DFT results

DFT (PBEsol) run on Tl5Te2Br in I4/mcm, Cl substituting for Br, 1 in 4 finished: substitution energy = -0.06 eV
HSE06 hybrid DFT run on La3Pt4 in R-3, lutetium on the lanthanum site (Lu(La)), 1/12 substitution (remark: doubtful: it includes the strain energy of another functional's geometry) finished: substitution energy = -0.06 eV
BLYP+D3 run on β-ZnB4O7, aluminum on the boron site (Al(B)) (site 1 of 2), 1/16 substitution (remark: doubtful: it includes the strain energy of another functional's geometry) finished: substitution energy = -1.33 eV
HSE06 hybrid DFT run on Hf2S in P6_3/mmc, lanthanum on the hafnium site (La(Hf)), 1/16 substitution finished: substitution energy = 1.32 eV
PET-MAD-S 1.6 (machine-learned potential) run on Sc7CBr12 in R3, chlorine on the bromine site (Cl(Br)) (site 3 of 4), 1/24 substitution finished: substitution energy = -0.46 eV
DFT (PBEsol) run on PdSe2 in Pbca, ruthenium on the palladium site (Ru(Pd)), 1/8 substitution finished: substitution energy = -0.36 eV
r2SCAN meta-GGA run on ilmenite-type ZnSiO3, rhodium on the silicon site (Rh(Si)), 1/8 substitution finished: substitution energy = 6.87 eV
vdW-DF3-opt2 run on La3Al2I2 in P-1, silicon on the aluminum site (Si(Al)) (3-fold site), 1/8 substitution (remark: doubtful: it includes the strain energy of another functional's geometry) finished: substitution energy = -0.77 eV
optB88-vdW run on RuB2 in Pmmn, niobium on the ruthenium site (Nb(Ru)), 1/8 substitution (remark: doubtful: it includes the strain energy of another functional's geometry) finished: substitution energy = -0.48 eV
rVV10 run on WSeTe in Pmmn, P substituting for Se, 1 in 8 finished: substitution energy = 0.91 eV
MACE-MPA-0 (machine-learned potential) run on Tl2BiAsTe4 in P2/m, Si substituting for As, 1 in 4 finished: substitution energy = 0.39 eV
PET-OMat-S (machine-learned potential) run on Mg2NbRh4In in P4/mmm, gold on the rhodium site (Au(Rh)), 1/16 substitution finished: substitution energy = 1.00 eV